crystal; space group; case; functional; remark; result
RuB2 (001) [Pmmn]/BaZrO3 (100) [Pm-3m]; -; -; r²SCAN+rVV10; this method failed a lab check: work of separation; work of separation 2.18 J/m²
Ta3MoNi2B4; Pmm2, No. 25; -; r2SCAN meta-GGA; -; net moment 0.00 μB/atom
AlF3 (01-12) [R-3c]/BeF2 (10-10) [P3_121]; -; -; r²SCAN+rVV10; -; "work of separation 2.15 J/m²; shortest distance across 1.55 Å; interface dipole 1.20 eV"
Ru (0001) [P6_3/mmc]/ZrO2 (101) [P4_2/nmc]; -; -; r²SCAN+rVV10; -; "shortest distance across 2.09 Å; interface dipole 0.602 eV"
Pnma SnSe(100) on Pnnm In4Te3(010); -; -; r²SCAN+rVV10; -; "work of separation 0.234 J/m²; shortest distance across 3.35 Å; interface dipole -0.345 eV"
CoRu7; P-6m2; -; r2SCAN meta-GGA; -; "largest atomic moment 1.44 μB; magnetisation 0.00 T; size of the spin polarisation at Fermi level 0.00 %; lead of parallel spins over the best other order -39 meV per magnetic atom"
Mg4Zn4TeSe5S2; I-42m; -; r2SCAN meta-GGA; -; bulk modulus 57 GPa
Ga2O3 (10-11) [R-3c]/TeO3 (10-11) [R-3c] heterointerface, coincidence cell 3; -; -; r²SCAN+rVV10 with HSE06 band edges; -; "valence offset (film less substrate) 0.659 eV; conduction offset (film less substrate) 2.15 eV"
Ba2MgWO6 (100) [Fm-3m]/Al2O3 (100) [C2/m]; -; -; r²SCAN+rVV10; -; "work of separation 1.92 J/m²; shortest distance across 1.96 Å; interface dipole -0.863 eV"
Fm-3m MgS(100) on P63/mmc MoTe2(0001); -; -; r²SCAN+rVV10; -; "work of separation 0.302 J/m²; shortest distance across 3.54 Å; interface dipole 0.0465 eV"
ZrS3 (001) [P2_1/m]/GaAs (110) [F-43m]; -; -; r²SCAN+rVV10; -; "work of separation 0.264 J/m²; shortest distance across 3.38 Å; interface dipole 0.0376 eV"
LaZn5 (0001) [P6/mmm]/SiGe (110) [F-43m]; -; -; r²SCAN+rVV10; -; "shortest distance across 2.33 Å; interface dipole -0.578 eV"
LiI (110) [Fm-3m]/K3AuO (110) [Pm-3m] heterointerface; -; -; r²SCAN+rVV10 with HSE06 band edges; -; "valence offset (film less substrate) -2.10 eV; conduction offset (film less substrate) 1.46 eV"
Pt (100) [Fm-3m]/BiTi8O7 (010) [Cmmm]; -; -; r²SCAN+rVV10; -; "work of separation 3.99 J/m²; shortest distance across 2.39 Å; contact potential 2.65 eV"
HfSiO4 with an AlBa overlayer; -; -; r2SCAN meta-GGA; a learned potential made the glass; "work function of the parted electrode 2.26 eV; unrelaxed work of separation 1.94 J/m²"
Ag (100) [Fm-3m]/MgF2 (100) [P4_2/mnm] Schottky contact; -; -; r²SCAN+rVV10 with HSE06 band edges; this method failed a lab check: a barrier's change between two metals on one substrate; "electron barrier 2.36 eV; hole barrier 7.27 eV"
Fm-3m SrF2(111) on Pmn21 Cu2ZnSiS4(010); -; -; r²SCAN+rVV10 with HSE06 band edges; -; "valence offset (film less substrate) -3.84 eV; conduction offset (film less substrate) 2.53 eV"
Al2O3 (0001) [R-3c]/GaS (0001) [P6_3/mmc]; -; -; r²SCAN+rVV10; -; "work of separation 0.383 J/m²; shortest distance across 2.73 Å; interface dipole 0.433 eV"
Lu2Nb4Ga3C3; Cmcm; -; r2SCAN meta-GGA; -; "shear modulus 86 GPa; Young's modulus 215 GPa"
AlN (10-10) [P6_3mc]/ZrO2 (100) [Pca2_1]; -; -; r²SCAN+rVV10; -; "work of separation 2.31 J/m²; shortest distance across 1.78 Å; interface dipole -0.469 eV"
junction between SiGe (Ge content 87.5%) and SiSn (Sn content 6.25%), (001) orientation, at the in-plane lattice constant of Si; -; -; HSE06 + SOC; -; "electron barrier from the first layer into the second -0.354 eV; hole barrier from the first layer into the second 0.665 eV; theoretical first layer's gap 0.534 eV; theoretical second layer's gap 0.846 eV"
AlNbO4 (20-1) [C2/m]/SrN2O6 (100) [Pa-3] heterointerface; -; -; r²SCAN+rVV10 with HSE06 band edges; -; "valence offset (film less substrate) 2.40 eV; conduction offset (film less substrate) 1.73 eV"
ZnS (100) [F-43m]/MgIn2S4 (100) [Fd-3m]; -; -; r²SCAN+rVV10; -; "work of separation 1.74 J/m²; shortest distance across 2.33 Å; interface dipole 0.661 eV"
TlGaO3; P6_3/mmc, No. 194; -; r²SCAN+rVV10; -; net moment 0.00 μB/atom
CaTiO3 (010) [Pnma]/Cu2ZnSnS4 (100) [I-4]; -; -; r²SCAN+rVV10; -; "work of separation 0.707 J/m²; shortest distance across 1.69 Å; interface dipole -2.79 eV"
junction between InAlP (In content 62.5%) and Zn0.75Mg0.25Se0.875Te0.125, (110) orientation, at the in-plane lattice constant of In0.25Ga0.75As; -; -; HSE06 + SOC; this method failed a lab check: barrier for electrons; electron barrier from the first layer into the second -0.176 eV
Rh (100) [Fm-3m]/PrHg (100) [Pm-3m], coincidence cell 3; -; -; r²SCAN+rVV10; -; "work of separation 4.39 J/m²; shortest distance across 2.91 Å; contact potential 1.95 eV"
TaNiB; P-62m; (21-31) surface, no spin; r2SCAN meta-GGA; -; surface energy 3.21 J/m2
P21/m ZrS3(001) on F-43m CdTe(110); -; -; r²SCAN+rVV10 with HSE06 band edges; -; "valence offset (film less substrate) -1.31 eV; conduction offset (film less substrate) -0.632 eV"
P-3m1 CaO2H2(0001) on Fm-3m ThO2(111); -; -; r²SCAN+rVV10 with HSE06 band edges; -; "valence offset (film less substrate) -0.166 eV; conduction offset (film less substrate) -0.0543 eV"
TmNi2RuBe2; Cmmm; -; r2SCAN meta-GGA; the crystal is unstable; energy given off on taking up solid Mg 0.45 eV per Mg atom
junction between InGaAs (In content 43.75%) and InAlP (In content 25%), (001) orientation, at the in-plane lattice constant of GaAs; -; -; HSE06 + SOC; -; "electron barrier from the first layer into the second 0.286 eV; hole barrier from the first layer into the second 0.978 eV; theoretical first layer's gap 0.784 eV; theoretical second layer's gap 2.05 eV"